DFT results

1T-TiSe2 (P-3m1, no. 164), at 1 GPa by PBE+D3(BJ) -> lowest Γ-point phonon frequency excluding acoustic modes (imaginary reported as negative) 142.2 cm^-1
KBiSn2O6 (Pmm2) by MACE-MPA-0 (machine-learned potential) -> lowest Γ-point phonon frequency excluding acoustic modes (imaginary reported as negative) -65.68 cm^-1
LiZrNbAu (Pmm2) by PBE -> lowest Γ-point phonon frequency excluding acoustic modes (imaginary reported as negative) 30.41 cm^-1
SbAs (R3m) by MACE-MPA-0 (machine-learned potential) (remark: doubtful: it relaxed to a cell whose proportions differ from the given one's by over 8%) -> lowest Γ-point phonon frequency excluding acoustic modes (imaginary reported as negative) 154.5 cm^-1
Hf2ZrTiN4 (P2/m, no. 10) by PET-OMat-S (machine-learned potential) -> lowest Γ-point phonon frequency excluding acoustic modes (imaginary reported as negative) 107.3 cm^-1
In2S2Te (I4/mmm) by PET-MAD-S 1.6 (machine-learned potential) -> lowest Γ-point phonon frequency excluding acoustic modes (imaginary reported as negative) 44.45 cm^-1
R8 Si (R-3), -1% biaxial strain in the (0001) plane by PBE -> lowest Γ-point phonon frequency excluding acoustic modes (imaginary reported as negative) 124.5 cm^-1
GaSb3N4 (P-43m, no. 215) by PBE -> lowest Γ-point phonon frequency excluding acoustic modes (imaginary reported as negative) -237.0 cm^-1
Se2MoO9 (Cmmm) by PET-OMat-S (machine-learned potential) -> lowest Γ-point phonon frequency excluding acoustic modes (imaginary reported as negative) -239.2 cm^-1
HfTi2IrSi4 (Pm, no. 6) by MACE-MPA-0 (machine-learned potential) -> lowest Γ-point phonon frequency excluding acoustic modes (imaginary reported as negative) 44.76 cm^-1
Pd3Fe (I4/mmm) by MEAM (force field) -> lowest Γ-point phonon frequency excluding acoustic modes (imaginary reported as negative) 127.4 cm^-1
CuAlSiSe4 (I-4, no. 82), (001) plane strained biaxially by +3%, remaining dimensions unchanged by PBE -> lowest Γ-point phonon frequency excluding acoustic modes (imaginary reported as negative) 68.06 cm^-1
Al3PAsBi (Imm2, no. 44) by LDA -> lowest Γ-point phonon frequency excluding acoustic modes (imaginary reported as negative) 58.97 cm^-1
Bi2Te2Se (R-3m, no. 166), (0001)-plane biaxial strain: -3% by PBE+D3(BJ) -> lowest Γ-point phonon frequency excluding acoustic modes (imaginary reported as negative) 40.85 cm^-1
LaLiGa3 (I-4m2, no. 119) by PET-MAD-S 1.6 (machine-learned potential) -> lowest Γ-point phonon frequency excluding acoustic modes (imaginary reported as negative) 71.40 cm^-1
CoPd (P-6m2, no. 187), -1.5% strain applied along the [0001] axis by PBEsol -> lowest Γ-point phonon frequency excluding acoustic modes (imaginary reported as negative) 148.9 cm^-1
CeZrNi4 (F-43m, no. 216) by PET-OMat-S (machine-learned potential) -> lowest Γ-point phonon frequency excluding acoustic modes (imaginary reported as negative) 85.75 cm^-1
LaAg2 (P6/mmm, no. 191) by AM05 -> lowest Γ-point phonon frequency excluding acoustic modes (imaginary reported as negative) 75.47 cm^-1
TaIrO4 (Cmmm) by r2SCAN -> lowest Γ-point phonon frequency excluding acoustic modes (imaginary reported as negative) -34.28 cm^-1
NiSi (Pmmn, no. 59), -2.25% [100] uniaxial strain, lateral dimensions fixed by PBEsol -> lowest Γ-point phonon frequency excluding acoustic modes (imaginary reported as negative) 181.8 cm^-1
Al2PAs (R3m) by GFN1-xTB (tight binding) -> lowest Γ-point phonon frequency excluding acoustic modes (imaginary reported as negative) 66.86 cm^-1
In2SbAs (P-4m2, no. 115) by MACE-MPA-0 (machine-learned potential) -> lowest Γ-point phonon frequency excluding acoustic modes (imaginary reported as negative) 48.01 cm^-1
NiAs-type CrSb (P6_3/mmc, no. 194) by PBEsol -> lowest Γ-point phonon frequency excluding acoustic modes (imaginary reported as negative) 142.2 cm^-1
rutile SnO2 (P42/mnm), -1.5% uniaxial strain along [100] by SevenNet-l3i5 (machine-learned potential) -> lowest Γ-point phonon frequency excluding acoustic modes (imaginary reported as negative) 110.3 cm^-1